* PdGeS$_{3}$, Fe replacing Pd (Fe$_{Pd}$) in a sheet, 1/4 substitution: MGGAC (remark: doubtful) M$_{tot}$ per cell 4 Bohr magnetons, largest local spin magnetic moment μ$_{spin}$ 3.349 Bohr magnetons
* WAs$_{2}$ (tungsten diarsenide) (C2/m), Te replacing As (Te$_{As}$) (6-fold site), 1/24 substitution: HSE06 D(E) averaged from about 0.4 eV below to about 0.4 eV above E$_{F}$ 0.302 states/eV per atom
* In$_{4}$N$_{3}$P (P3m1), Sn replacing In (Sn$_{In}$) (site 2 of 4), 1/16 substitution: r²SCAN lattice parameter a 3.694 Å, lattice parameter c 12.08 Å, average bond length at the dopant site (3 nearest neighbors) 2.159 Å, atomic volume change ΔΩ/Ω$_{0}$ 0.280 %
* AgAlO$_{2}$ (silver aluminate) (P6$_{3}$/mmc), Nb replacing Ag (Nb$_{Ag}$), 1/8 substitution: LDA theoretical widest band gap in the vicinity of the Fermi level 0.396 eV, theoretical HOMO-LUMO gap 0.000 eV [experiment: undoped AgAlO2 (orthorhombic β, Pna21): band gap 2.95 eV]